First-principles data

With Boltzmann equation in PET-MAD, on a structure that the potential relaxed and DFT didn't, we obtain for K1 Li2 P9 (P1) (temperature: 300) a phonon ⟨Γ/ω⟩ at room temperature (MLIP, BTE) of 8.15 %.

With Boltzmann equation in PET-MAD, on a structure that the potential relaxed and DFT didn't, we obtain for Cu4 K1 O4 Tl3 (Cm) (temperature: 300) a phonon ⟨Γ/ω⟩ at room temperature (MLIP, BTE) of 8.79 %.

Calculations on Rb3NaBaW3O12 (Ia-3) (temperature: 300) with Boltzmann equation in PET-MAD, on a structure that the potential relaxed and DFT didn't yield a phonon ⟨Γ/ω⟩ at room temperature (MLIP, BTE) of 8.80 %.

With Boltzmann equation in PET-MAD, on a structure that the potential relaxed and DFT didn't, we obtain for Ag2 Ba1 Si1 Te4 (I222) (temperature: 300) a phonon ⟨Γ/ω⟩ at room temperature (MLIP, BTE) of 18.11 %.

Calculations on Cu1 Te4 Ti1 Tl3 (P212121) (temperature: 300) with Boltzmann equation in PET-MAD, on a structure that the potential relaxed and DFT didn't yield a phonon ⟨Γ/ω⟩ at room temperature (MLIP, BTE) of 13.68 %.

With Boltzmann equation in PET-MAD, on a structure that the potential relaxed and DFT didn't, we obtain for Cu1 Na1 Te1 (F-43m) (temperature: 300) a phonon ⟨Γ/ω⟩ at room temperature (MLIP, BTE) of 12.71 %.

Calculations on Co1 Cs1 Mn2 O6 (P-31m) (temperature: 300) with Boltzmann equation in PET-OMat, on a structure that the potential relaxed and DFT didn't yield a phonon ⟨Γ/ω⟩ at room temperature (MLIP, BTE) of 0.99 %, a relative coherence contribution to the lattice thermal conductivity at room temperature (BTE, machine-learned potential) of 1.41 %, a proportion of heat-carrying phonon scattering due to 4-phonon interactions at room temperature (Peierls-Boltzmann equation, machine-learning force field) of 5.0 % and a phonon mean free path at 50% cumulative lattice thermal conductivity at room temperature (BTE, machine-learning potential) of 40.2 nm.

With Boltzmann equation in PET-OMat, on a structure that the potential relaxed and DFT didn't, we obtain for Cu1 O2 Pd1 (Pmna) (temperature: 300) a phonon ⟨Γ/ω⟩ at room temperature (MLIP, BTE) of 0.90 %, a relative coherence contribution to the lattice thermal conductivity at room temperature (BTE, machine-learned potential) of 0.00 %, a proportion of heat-carrying phonon scattering due to 4-phonon interactions at room temperature (Peierls-Boltzmann equation, machine-learning force field) of 10.0 % and a phonon mean free path at 50% cumulative lattice thermal conductivity at room temperature (BTE, machine-learning potential) of 114.4 nm.

Calculations on Al2 K4 O5 (P21/c) (temperature: 300) with Boltzmann equation in PET-MAD, on a structure that the potential relaxed and DFT didn't yield a phonon ⟨Γ/ω⟩ at room temperature (MLIP, BTE) of 9.66 %.

Calculations on magnesium silver antimonide (MgAgSb) (I-4c2) (temperature: 300) with Boltzmann equation in PET-MAD, on a structure that the potential relaxed and DFT didn't yield a phonon ⟨Γ/ω⟩ at room temperature (MLIP, BTE) of 11.10 %.

With Boltzmann equation in PET-OMat, on a structure that the potential relaxed and DFT didn't, we obtain for Mg4 O5 V1 (R-3m) (temperature: 300) a phonon ⟨Γ/ω⟩ at room temperature (MLIP, BTE) of 0.96 %, a relative coherence contribution to the lattice thermal conductivity at room temperature (BTE, machine-learned potential) of 3.22 %, a proportion of heat-carrying phonon scattering due to 4-phonon interactions at room temperature (Peierls-Boltzmann equation, machine-learning force field) of 10.9 % and a phonon mean free path at 50% cumulative lattice thermal conductivity at room temperature (BTE, machine-learning potential) of 16.9 nm.

Calculations on Bi1 Cs1 Ge1 (Imm2) (temperature: 300) with Boltzmann equation in PET-MAD, on a structure that the potential relaxed and DFT didn't yield a phonon ⟨Γ/ω⟩ at room temperature (MLIP, BTE) of 8.72 %.

Calculations on Ag1 Bi2 Se4 Tl1 (R-3m) (temperature: 300) with Boltzmann equation in PET-MAD, on a structure that the potential relaxed and DFT didn't yield a phonon ⟨Γ/ω⟩ at room temperature (MLIP, BTE) of 12.97 %.